Calculated properties

Calculations on an interstitial manganese atom in 4H-SiC in P6₃mc with HSE06 (remark: a lower state may be missing; less sure for a partly filled d or f shell; the host's gap may be too narrow; this method missed its lab check) yield a (2+/+) CTL above the VBM of 0.96 eV and a (2+/+) CTL below the CBM of 2.18 eV.
Calculations on Sn substituting for one W atom at a depth of 4.4 Å in W(110) with rev-vdW-DF2 (remark: this method missed its lab check on pure metals) yield an impurity formation energy E_form for Sn in place of W, relative to the elemental solids α-Sn and W of 1.79 eV.
Calculations on [InF₃(H₂O)₃] = [InF₃(OH)(H₂O)₂]⁻ + H⁺ in aqueous solution with ωB97M-V/SMD//B3LYP-D4 with 12 explicit outer waters (remark: this method missed its lab check; the method's mean absolute error on like measurements is 1.6 log units) yield a pKa (25 °C) of 9.6 and a standard molar Gibbs energy of reaction at 25 °C of 54.6 kJ/mol.
Calculations on the unimolecular decomposition of HfCl₃(NH₃)(g) to HfCl₂(NH₃)(g) and Cl(g) with B2GP-PLYP-D3(BJ)//ωB97X-D3(BJ) (remark: not checked against measurements) yield a bond cleavage energy at 0 K of 5.40 eV.
With rev-vdW-DF2, we obtain for an ordered monolayer of the carboxylic acid C12H24O2 (R-COOH → RCOO* + H*, R = undecyl, H* on a surface anion) on bare monoclinic WO₃(001) substrate (remark: this kind of calculation missed its lab check; at one density or more, protons moved, so the layer isn't quite the equation's product) an optimal packing density in terms of energy per molecule, comparing 1.84 and 3.69 of 3.69 molecules/nm².
Calculations on an O vacancy holding one H in amorphous In2O3 (charge +1, with H bonded to In at 1.88 Å, In at 2.17 Å, and 2.81 Å from the nearest O) with r2SCAN (remark: a learned potential made the glass; this method's wavenumbers just missed their lab check) yield a highest-frequency H vibrational mode (harmonic) of 1191 1/cm and a Bader charge of the hydrogen atom of -0.46 e.
With PBEsol + Landauer transport, we obtain for Co-decorated Σ11 (113)[11̄0] STGB of FCC Rh (substitutional (Rh replaced), solute loading 2.78 atoms per nm²) (remark: the same calculation in r2SCAN missed its lab check on pure metals' clean boundaries; what a magnetic solute adds depends strongly on the functional; may not be converged) a specific resistance for spin-up electrons of 0.539 fΩ m² and a spin-down resistance-area product of 0.468 fΩ m².
Calculations on WCl5 adsorbed on a full inhibitor layer of aniline (bound by aniline + OH* → C6H6N* + H2O; 4.5 per nm²) on amorphous Al2O3 with 7.2 OH per nm² (1.11 nm² cell) with r2SCAN+rVV10 (remark: one patch of a glass that a learned potential made; the slab has a lower form) yield a shortest Cl–H distance between the molecule and an inhibitor (Cl in the molecule, H in the inhibitor) of 2.82 Å, a z(W, precursor) − z(top heavy atom, undisturbed layer) of 3.0 Å and a net molecular charge in the adsorbed state (Bader partitioning) of -0.18 e.
Calculations on an isolated neutral Tc–La atom pair (different orbitals for different spins, lowest state found) with scalar-relativistic ωB97M-V (remark: unlike r2SCAN's) yield a number of unpaired electrons (nα − nβ) at r = 0.7 Å of 2.
With r2SCAN on r2SCAN+rVV10 geometries, we obtain for the 180° domain wall on (010) in polar orthorhombic (Pca21) Zr0.911Si0.089O2 (with the tetragonal pattern reversed and the polar layers in register, which is locally Pbca, one random arrangement of 168 sites) (remark: not checked against measurements; a lower form on the path isn't counted) a domain wall formation energy per unit area of 66 mJ/m².
Calculations on an N atom (bonded to N, and to Ru of the surface) of intact adsorbed N2 on pristine RuAl (110) facet (adsorbed at a surface density of 1.00 × 10¹⁴ per cm²) with RPBE ΔSCF on r2SCAN+rVV10 geometries (remark: not checked against measurements) yield a N 1s binding energy shift relative to N bonded to N in gas-phase N₂, after adding the work function of the adsorbate-free surface of -4.98 eV.
Calculations on a surface Al atom (bonded to 6 Ni and 2 Al, and to N of the adsorbate; 0.2 Å above the adsorbate-free surface's top heavy atom) beside intact adsorbed N2H4 on pristine NiAl (110) facet (adsorbed at a surface density of 1.08 × 10¹⁴ per cm²) with r2SCAN on r2SCAN+rVV10 geometries yield a Q_Bader of Al (ground state) of 1.76 e and a Bader charge of Al with the core hole (hole charge included) of 0.34 e.
With ωB97M-V//PBE0-D3(BJ), we obtain for the gas-phase reaction InMe2(SiCl3) → InMe2 + SiCl3 (remark: not checked against measurements) a bond dissociation energy at 298 K (as an enthalpy) of 277.5 kJ/mol, a Gibbs free energy of reaction at 298 K and 1 bar of 230 kJ/mol, a Gibbs free energy of reaction at 500 K and 1 bar of 195 kJ/mol and a Gibbs free energy of reaction at 700 K and 1 bar of 159 kJ/mol.
Calculations on one Re atom on free-standing monolayer 1H-MoS2 with a vacancy of one Mo and three of its S neighbours (cut from the upper face) with HSE06+rVV10 on r2SCAN+rVV10 geometries (remark: the same calculation in r2SCAN+rVV10 missed its lab check; a second code binds it more weakly) yield an adsorption energy at the most stable site, relative to the isolated atom (positive = bound) of 7.96 eV.
Calculations on an O atom (bonded to 3 In and 1 Zn at 1.88 to 2.28 Å) in amorphous In-Ga-Zn oxide (In:Ga:Zn = 3:1:2) (defect-free, quenched sample 6) with r2SCAN with semicore states (remark: such values missed their lab check; a learned potential made the glass) yield a ¹⁷O quadrupolar coupling constant C_Q of -2.83 MHz.
With HSE06-D3(BJ)//r2SCAN+rVV10, we obtain for the reaction Sr(acnac)* + F* → Sr vacancy + SrF(acnac)(g) (acnac = 4-iminopent-2-en-2-olate) at a top Sr atom (originally bonded to 7 F) on (111) surface of SrF₂ (simulation cell with a 1.29 nm² cross-section parallel to the surface) (remark: not checked against measurements) a desorption energy (E_des) of the etch product of 5.82 eV.
Calculations on an interstitial gallium atom in orthorhombic Si₂N₂O in Cmc2₁ (ground-state configuration along the migration path) with PBEsol (remark: not checked against measurements) yield a lowest eigenvalue of the elastic dipole tensor in charge state +1, with the Fermi level at the VBM (positive for lattice expansion) of 3.2 eV, an intermediate principal component of the defect elastic dipole in charge state +1, Fermi energy at the valence-band maximum, positive for a defect that expands the host of 3.6 eV and a P1 in the +1 charge state for EF = Ev (elastic dipole principal values ordered P1 ≥ P2 ≥ P3, positive for dilatation of the crystal) of 8.4 eV.
Calculations on NH/Ru(0001) with 5.9 NH nm⁻² preadsorbed (1.02 nm² of surface per periodic cell) with RPBE//rev-vdW-DF2 (remark: the same calculation in rev-vdW-DF2 missed its lab check on clean surfaces) yield a ΔE_form (ref. NH₃(g) and H₂(g)) of 0.13 eV and a ΔE_ads relative to the clean surface (positive = weaker adsorption) of 0.39 eV.
Calculations on the reaction Mo(OH)Cl4* → MoOCl4* + H* on Mo(110) with rev-vdW-DF2 (remark: this method puts whole depositions too far uphill) yield a reaction energy relative to isolated adsorbed species, without coadsorbate interactions of -0.98 eV.
Calculations on the reaction Ru(tmm)(CO)3 → Ru(tmm)(CO)2* + CO (Ru(tmm)(CO)3 = tricarbonyl(trimethylenemethane)ruthenium) on a-TiO₂ (4.1 OH/nm²) (in-plane cell area 1.46 nm², pressure of the gas 10 Pa) with transition-state theory on rev-vdW-DF2//r2SCAN+rVV10 (remark: this method missed its lab check on sticking probabilities; a lower path may exist; one patch of a glass that a learned potential made; with estimated vibrations) yield a log10 of the rate constant from the adsorbed state in s⁻¹ at 250 °C of -3.9.
Calculations on rutile TiO2 with 1 Sn for Ti in 8 formula units ((001) film at +2% biaxial strain, space group P1, the ideal rutile cell's axes a ≤ b) with PBEsol (remark: the same calculation in PBEsol on the r2SCAN+rVV10 structure missed its lab check) yield a high-frequency dielectric constant along a of 6.28, an ε^∞_bb of 6.30 and a clamped-ion dielectric constant in the c direction of 7.84.
With rev-vdW-DF2, we obtain for the reaction Al(CH3CH(CH2)CH3)(EtCp)* → Al(EtCp)* + CH3CH(CH2)CH3* on Al/Co-terminated CoAl(110) (remark: this method puts whole depositions too far uphill; the program warned about an electronic state) a reaction energy relative to isolated adsorbed species, without coadsorbate interactions of 0.22 eV.
With ωB97M-V//ωB97X-D3(BJ), we obtain for dissociative electron ionisation of an isolated HCOCl molecule into ClCO⁺, atomic hydrogen and 2 outgoing electrons (remark: not checked against measurements) a thermodynamic energy threshold E_thr at 0 K of 12.16 eV.
With PBE0-D3(BJ), we obtain for the gas-phase reaction AsCl2(NMe2) → AsCl2 + NMe2 an As-N bond length to the leaving ligand in the reactant of 1.806 Å, a total Wiberg-Mayer bond order to the leaving ligand of 0.99, a relaxed force constant of the dissociating bond of 320 N/m, a net Bader charge on the leaving group in the reactant of -0.40 e and a vertical electronic dissociation energy (unrelaxed fragments) of 260 kJ/mol.
Calculations on the W/TaN/W trilayer of bcc W(110) and N-terminated rock-salt TaN(111), 7 atomic planes thick (layers given from bottom to top, coincidence supercell of 6:5:6 surface cells, strain ≤ 1.3%, close-packed directions rotated by 19° then 19° from one crystal to the next) with r2SCAN (remark: an idealized interface; a lower structure may exist) yield a bottom W net Bader charge per unit interface area of 6.6 e/nm², a net Bader charge per unit area of the TaN of -13.0 e/nm² and a σ_Bader(W, top) of 6.4 e/nm².
With r2SCAN, we obtain for a Ga atom (neighbours O at 1.88, 1.89, 1.94, 1.95 and 1.99 Å; nearest metal Ga at 2.90 Å; 2.34 Å from the defect) at interstitial H (charge 0; as H on metal; nearest metals Ga at 1.8 Å, Ga at 2.3 Å, Ga at 2.7 Å, Ga at 3.0 Å and Ga at 3.0 Å) in Ga₂O₃ in the amorphous phase (remark: a learned potential made the glass; this form is never the stable one in HSE06) a s contribution to the local spin moment in the PAW sphere of -0.002 electrons, a p-orbital spin population in the atom's PAW sphere of 0.000 electrons and a local d spin magnetization in the PAW sphere of 0.004 electrons.
With DLPNO-CCSD(T)/CBS//B3LYP-D4 plus ωB97M-V/SMD solvation, we obtain for the cleavage of the Si–Si bond in the Si cluster model SiH₂(OH)-SiF₃ by aqueous OH⁻ (associative pathway, 3 additional explicit waters, etchant concentration 1 mol/L) (remark: this method missed its lab check; the change with temperature is unreliable) a log10 of the per-bond transition state theory rate in s⁻¹ at 80 °C in 1 M etchant of 4.4.
With ωB97M-V/SMD//B3LYP-D4 with 12 explicit outer waters, we obtain for [Ba(C₄H₄O₆)(H₂O)₇] in aqueous solution (bicapped square antiprismatic, singlet, ligand bound by 2 alcohol OH and 1 carboxyl O, protonated at coordinated alcohol O ×2; ligand, in any protonation state: L-tartrate) a total outer-water charge (IAO) of 0.04 e.
Calculations on aqueous [Ga(C2H2O2S)(H2O)4]⁺ (octahedral, singlet, ligand bound by 1 carboxyl O and 1 thiol S; ligand, in any protonation state: thioglycolate) with ωB97M-V/SMD//B3LYP-D4 with no outer waters yield a HOMO energy of -8.810 eV, a LUMO level (possibly a diffuse orbital) of 0.290 eV, a ΔG_solv (implicit solvent) of -501.0 kJ/mol and a dipole moment about the center of mass of 23.79 D.
With r2SCAN+rVV10, we obtain for Al-substituted perovskite SrTiO₃ (1 Al_Ti + 1 H_i per 4 f.u.) (lowest-energy configuration found, zero stress, space group P1, pseudocubic axes with a ≤ b ≤ c) (remark: not checked against measurements; the cell is polar, so this may be a frozen ferroelectric's response; omits the quantum motion that keeps real SrTiO3 non-polar; includes local shifts around the defects) a P_ion (formal charges) of 13.8 μC cm⁻².
Calculations on a Cl atom (bonded to Si of the surface; Cl-surface Si 2.08 Å) of reacted Cl2 (split into 2 × Cl (on Si)) on Cl-terminated Si(100)-(2×1) (one Cl per dimer atom) (adsorbed at a surface density of 0.85 × 10¹⁴ per cm²) with PBEsol ΔSCF on r2SCAN+rVV10 geometries (remark: other products may be lower) yield a BE(Cl 2p3/2) relative to E_vac of the surface prior to adsorption (single-line experimental calibration) of 204.36 eV.
Calculations on the gas-phase dissociation SiMe3Br → SiMe3 + Br with B2GP-PLYP-D3(BJ)//ωB97X-D3(BJ) (remark: not checked against measurements) yield a bond cleavage energy at 0 K of 4.29 eV.